{"formula": "lithium iridium palladium nitride Li2IrPdN", "sg": "P4/mmm", "xc": "r²SCAN", "ε2 at 0.5 eV excluding the intraband (Drude) term": 12, "ε2 at 0.75 eV excluding the intraband (Drude) term": 14, "ε2 at 1 eV excluding the intraband (Drude) term": 15, "ε2 at 1.25 eV excluding the intraband (Drude) term": 16, "ε2 at 1.5 eV excluding the intraband (Drude) term": 17, "ε2 at 2 eV excluding the intraband (Drude) term": 22}
{"formula": "nickel gallium phosphide Ni5GaP2", "sg": "Immm", "xc": "r²SCAN", "ε2 at 3 eV excluding the intraband (Drude) term": 9.0, "ε2 at 5 eV excluding the intraband (Drude) term": 8.8}
{"formula": "Ti2NbN3", "sg": "Immm", "xc": "r²SCAN", "ε2 at 0.5 eV excluding the intraband (Drude) term": 129, "ε2 at 0.75 eV excluding the intraband (Drude) term": 52, "ε2 at 1 eV excluding the intraband (Drude) term": 21, "ε2 at 1.25 eV excluding the intraband (Drude) term": 12, "ε2 at 1.5 eV excluding the intraband (Drude) term": 8.1, "ε2 at 2 eV excluding the intraband (Drude) term": 3.8}
{"formula": "Pd12PtIn3", "sg": "P4/mmm", "xc": "r²SCAN", "ε2 at 3 eV excluding the intraband (Drude) term": 10, "ε2 at 5 eV excluding the intraband (Drude) term": 6.0}
{"formula": "RhPt14Sb", "sg": "Cmmm", "xc": "r²SCAN", "ε2 at 3 eV excluding the intraband (Drude) term": 12, "ε2 at 5 eV excluding the intraband (Drude) term": 6.1}
{"formula": "intermetallic WNi", "sg": "P21/m", "xc": "r²SCAN", "ε2 at 3 eV excluding the intraband (Drude) term": 22, "ε2 at 5 eV excluding the intraband (Drude) term": 14}
{"formula": "intermetallic Co2RhPd", "sg": "P4/mmm", "xc": "r²SCAN", "ε2 at 3 eV excluding the intraband (Drude) term": 13, "ε2 at 5 eV excluding the intraband (Drude) term": 5.1}
{"formula": "ordered Sc3PSe1.5S0.5", "sg": "C2/m", "xc": "r²SCAN", "ε2 at 0.5 eV excluding the intraband (Drude) term": 24, "ε2 at 0.75 eV excluding the intraband (Drude) term": 5.1, "ε2 at 1 eV excluding the intraband (Drude) term": 4.3, "ε2 at 1.25 eV excluding the intraband (Drude) term": 13, "ε2 at 1.5 eV excluding the intraband (Drude) term": 6.8, "ε2 at 2 eV excluding the intraband (Drude) term": 4.1}
{"formula": "intermetallic BaCuIn4", "sg": "Pmma", "xc": "r²SCAN", "ε2 at 0.5 eV excluding the intraband (Drude) term": 61, "ε2 at 0.75 eV excluding the intraband (Drude) term": 47, "ε2 at 1 eV excluding the intraband (Drude) term": 48, "ε2 at 1.25 eV excluding the intraband (Drude) term": 44, "ε2 at 1.5 eV excluding the intraband (Drude) term": 33, "ε2 at 2 eV excluding the intraband (Drude) term": 31}
{"formula": "intermetallic ScAg8", "sg": "I4/mmm", "xc": "r²SCAN", "ε2 at 3 eV excluding the intraband (Drude) term": 7.3, "ε2 at 5 eV excluding the intraband (Drude) term": 6.6}
{"formula": "Ca3Cu3Zn", "sg": "C2/m", "xc": "r²SCAN", "ε2 at 0.5 eV excluding the intraband (Drude) term": 106, "ε2 at 0.75 eV excluding the intraband (Drude) term": 52, "ε2 at 1 eV excluding the intraband (Drude) term": 30, "ε2 at 1.25 eV excluding the intraband (Drude) term": 20, "ε2 at 1.5 eV excluding the intraband (Drude) term": 16, "ε2 at 2 eV excluding the intraband (Drude) term": 10}
{"formula": "ordered Pd7Ga0.5Al0.5", "sg": "P4/mmm", "xc": "r²SCAN", "ε2 at 3 eV excluding the intraband (Drude) term": 10, "ε2 at 5 eV excluding the intraband (Drude) term": 5.2}
{"formula": "intermetallic Zn2Ga", "sg": "Fd-3m", "xc": "r²SCAN", "ε2 at 3 eV excluding the intraband (Drude) term": 5.9, "ε2 at 5 eV excluding the intraband (Drude) term": 1.3}
{"formula": "MgAu8", "sg": "I4/mmm", "xc": "r²SCAN", "ε2 at 0.5 eV excluding the intraband (Drude) term": 93, "ε2 at 0.75 eV excluding the intraband (Drude) term": 26, "ε2 at 1 eV excluding the intraband (Drude) term": 13, "ε2 at 1.25 eV excluding the intraband (Drude) term": 8.2, "ε2 at 1.5 eV excluding the intraband (Drude) term": 5.4, "ε2 at 2 eV excluding the intraband (Drude) term": 3.1}
{"formula": "strontium palladium arsenide Sr3Pd4As4", "sg": "Immm", "xc": "r²SCAN", "ε2 at 0.5 eV excluding the intraband (Drude) term": 48, "ε2 at 0.75 eV excluding the intraband (Drude) term": 22, "ε2 at 1 eV excluding the intraband (Drude) term": 15, "ε2 at 1.25 eV excluding the intraband (Drude) term": 11, "ε2 at 1.5 eV excluding the intraband (Drude) term": 12, "ε2 at 2 eV excluding the intraband (Drude) term": 8.9}
{"formula": "MgNiSi3", "sg": "Cmmm", "xc": "r²SCAN", "ε2 at 0.5 eV excluding the intraband (Drude) term": 43, "ε2 at 0.75 eV excluding the intraband (Drude) term": 29, "ε2 at 1 eV excluding the intraband (Drude) term": 26, "ε2 at 1.25 eV excluding the intraband (Drude) term": 20, "ε2 at 1.5 eV excluding the intraband (Drude) term": 14, "ε2 at 2 eV excluding the intraband (Drude) term": 15}